Computed values

compound, space group, method, result
Ga3 Pt2 Ti3, #189, DFT-r2SCAN, average QTAIM atomic volume of Ti 10.2 Å3; average QTAIM atomic volume of Pt 21.9 Å3; average QTAIM atomic volume of Ga 17.9 Å3
La2Pd3Zn4Ga, P-4m2, DFT-r2SCAN, average QTAIM atomic volume of La 22.5 Å3; average QTAIM atomic volume of Pd 22.6 Å3; average QTAIM atomic volume of Zn 15.7 Å3; average QTAIM atomic volume of Ga 18.7 Å3
Mg1 Pd4 Ti1 Zn2, #123, DFT-r2SCAN, average QTAIM atomic volume of Mg 5.2 Å3; average QTAIM atomic volume of Ti 9.7 Å3; average QTAIM atomic volume of Pd 19.4 Å3; average QTAIM atomic volume of Zn 12.4 Å3
Cu2 Ir2 Zn5, #2, DFT-r2SCAN, average QTAIM atomic volume of Ir 19.1 Å3; average QTAIM atomic volume of Cu 12.1 Å3; average QTAIM atomic volume of Zn 11.3 Å3
Sr2Cu2In3, C2/m, DFT-r2SCAN, average QTAIM atomic volume of Sr 21.3 Å3; average QTAIM atomic volume of Cu 21.3 Å3; average QTAIM atomic volume of In 29.5 Å3
Rb3(B12H12)Br, R-3m, DFT-r2SCAN, average QTAIM atomic volume of Rb 28.3 Å3; average QTAIM atomic volume of B 6.7 Å3; average QTAIM atomic volume of H 10.9 Å3; average QTAIM atomic volume of Br 43.6 Å3
Ca1 Mg3 Rh4, #123, DFT-r2SCAN, average QTAIM atomic volume of Ca 11.2 Å3; average QTAIM atomic volume of Mg 5.4 Å3; average QTAIM atomic volume of Rh 24.9 Å3
TiPtP, Pnma, DFT-r2SCAN, average QTAIM atomic volume of Ti 10.0 Å3; average QTAIM atomic volume of Pt 18.4 Å3; average QTAIM atomic volume of P 15.2 Å3
Ca2 Ga2 Mg1 Pd5, #127, DFT-r2SCAN, average QTAIM atomic volume of Ca 13.0 Å3; average QTAIM atomic volume of Mg 6.5 Å3; average QTAIM atomic volume of Pd 23.8 Å3; average QTAIM atomic volume of Ga 13.9 Å3
RbLiTl2Se2, Pmc21, r2SCAN+rVV10, average QTAIM atomic volume of Rb 28.3 Å3; average QTAIM atomic volume of Li 4.0 Å3; average QTAIM atomic volume of Tl 32.2 Å3; average QTAIM atomic volume of Se 41.2 Å3
C14H17N5OS2Zn, #2, r2SCAN+rVV10, average QTAIM atomic volume of Zn 10.7 Å3; average QTAIM atomic volume of C 9.2 Å3; average QTAIM atomic volume of O 14.0 Å3; average QTAIM atomic volume of N 15.4 Å3; average QTAIM atomic volume of H 6.5 Å3; average QTAIM atomic volume of S 32.5 Å3
wurtz-stannite AgCd2GaSe4, -, r2SCAN+rVV10, average QTAIM atomic volume of Ag 23.8 Å3; average QTAIM atomic volume of Cd 21.8 Å3; average QTAIM atomic volume of Ga 14.6 Å3; average QTAIM atomic volume of Se 32.4 Å3
Hf2 Rh3 Zr1, #123, DFT-r2SCAN, average QTAIM atomic volume of Hf 12.8 Å3; average QTAIM atomic volume of Zr 15.0 Å3; average QTAIM atomic volume of Rh 21.3 Å3
KBBr4, Pmn21, r2SCAN+rVV10, average QTAIM atomic volume of K 22.6 Å3; average QTAIM atomic volume of B 4.4 Å3; average QTAIM atomic volume of Br 38.6 Å3
Ba3Au4In4, Immm, DFT-r2SCAN, average QTAIM atomic volume of Ba 26.8 Å3; average QTAIM atomic volume of Au 30.9 Å3; average QTAIM atomic volume of In 24.3 Å3
Cu2 Ge4 Y3, #12, DFT-r2SCAN, average QTAIM atomic volume of Y 16.0 Å3; average QTAIM atomic volume of Cu 17.3 Å3; average QTAIM atomic volume of Ge 23.6 Å3